CdSn₃O₄ (cadmium tin oxide) (P2₁/m, no. 11), oxygen-site nitrogen (N_O) (site 1 of 4), 1 of 16 replaced by r2SCAN+D3(BJ) → energy of substitution 4.00 eV
CuSn₂ intermetallic, (001)-cut slab, ~12 Å thick, outermost Sn replaced by In by DFT-PBEsol → DOS near E_F (about ±0.2 eV) 0.506 states/eV per atom
CuSO4, Cl substituting for O (1-fold site) in a sheet, 1 in 16 by SevenNet-l3i5 (machine-learned potential) (remark: not the ground state) → energy of substitution 0.82 eV
BaIrO₅ (barium iridium oxide) (P1̄, no. 2), (001) surface, 13.2 Å thick film by vdW-DF-cx → calculated VBM–CBM gap 0.00 eV
MnIr2Al4 (R-3m), (0001) surface, 20.1 Å film by optB88-vdW → net magnetization 0.44 μB per atom
NiWP2 (P63/mmc), (10-10) surface, 11.5 Å film by DFT-HSE06 (remark: doubtful: it includes the strain energy of another functional's geometry) → surface energy per unit area 1.98 J/m²
SrZnC₂O₆ (R3̄, no. 148), oxygen-site phosphorus (P_O), 1 of 24 replaced by DFT-HSE06 → a-axis lattice constant 4.944 Å, unit-cell parameter c 17.10 Å, ⟨d_NN⟩ at the dopant site 1.786 Å, relative change in volume per atom 3.621 %
HfTi₃Mo₄C₈ (hafnium titanium molybdenum carbide) (P2/m, no. 10), neutral hafnium on the titanium site (Hf_Ti) (site 2 of 2), 32 atoms/cell by DFT-PBEsol → DOS near E_F (about ±0.4 eV) 0.329 states/eV per atom
Hf₂ZrC₃ (hafnium zirconium carbide) (I4/mmm, no. 139), (110) surface, 9.3 Å thick film by DFT-PBEsol → work function φ 4.07 eV
Zn4SSe3 (P3m1), (11-20) surface, 3.9 Å film by PBEsol+D3(BJ) → E_vac − E_CBM 2.97 eV
Ti₅GaSb₂ (titanium gallium antimonide) (I4/mcm, no. 140), neutral antimony vacancy (V_Sb), 32-atom supercell, elemental reference states by DFT-r2SCAN → defect formation energy 3.98 eV
RuRh2Ga3 (P4/mmm) by DFT-r2SCAN → a-axis lattice constant 3.006 Å, unit-cell parameter c 8.957 Å